First-principles data

Compound & Case & Theory & Remark & Result \\
\hline
reaction HCOOH* + O* → HCOO* + OH* on Mo(110) precovered with 6.2 O per nm² & in-plane cell area 1.12 nm² & optB88-vdW//rev-vdW-DF2 & not checked against measurements & reaction energy with each species adsorbed separately -0.37 eV \\
fluorinated alpha-Al$_2$O$_3$(0001), 15.3 F/nm² & ligand transfer F* + SnCl4 → Cl* + SnFCl3, which hands Cl to a top Al atom (originally bonded to 3 O and 3 F), surface area of 1.37 nm² per cell & r2SCAN+rVV10 & not checked against measurements; a surface atom is also pulled from its site & reaction energy from the separated reactants to the adsorbed products, before desorption 2.17 eV \\
otherwise uncovered (10$\bar{1}$0) surface of GaN & reaction CH3* + H* → CH4(g) (recombinative desorption) at two bonded surface atoms (B-CH3 and N-H), A = 1.32 nm² per surface cell & ωB97M-V//r2SCAN+rVV10 & not checked against measurements & net reaction energy to the desorbed, separated products 0.55 eV; reaction energy to the adsorbed products, before desorption 0.25 eV; product desorption energy 0.30 eV \\
step Al(CH$_3$)$_2$* + ZrI$_4$* → Al(CH$_3$)$_2$I* + ZrI$_3$* on ZrAl$_3$(110) (D0_23 structure, Al-terminated) & - & rev-vdW-DF2 & this method puts whole depositions too far uphill & reaction energy with each species adsorbed separately 0.30 eV \\
clean Si(001)-2×1 & reaction GeH3CH3(g) → GeH2CH3* + H* (dissociative adsorption) at facing atoms of two dimer rows (bare Si and bare Si), 2.36 nm² cell & r2SCAN+rVV10 & not checked against measurements; a state with two lone dangling bonds may have a lower, spin-polarized form & overall reaction energy, from the separated reactants to the product -2.29 eV \\
5-fold site of α-AlF$_3$(01$\bar{1}$2) & ligand transfer F* + AlCl(CH3)2 → Cl* + AlF(CH3)2, which hands Cl to a top Al atom (originally bonded to 5 F; already with 2 Cl in place of as many F), surface area of 1.92 nm² per cell & rev-vdW-DF2//r2SCAN+rVV10 & not checked against measurements; other bonds change too & reaction energy from the separated reactants to the adsorbed products, before desorption -0.62 eV \\
(110)-oriented MgF$_2$ surface & ligand transfer F* + Al(CH3)3 → CH3* + AlF(CH3)2, which hands CH3 to a top Mg atom (originally bonded to 5 F; already with 1 CH3 in place of as many F), surface area of 1.58 nm² per cell & rev-vdW-DF2//r2SCAN+rVV10 & not checked against measurements; a state may be metastable & reaction energy from the separated reactants to the separated products, in the surface's lowest form found 1.46 eV \\
reaction H2O* + O* → 2 OH* on Si/Ti-terminated C54-TiSi2(131) (axes a < b < c) & - & optB88-vdW//rev-vdW-DF2 & not checked against measurements & reaction energy with each species adsorbed separately -0.05 eV \\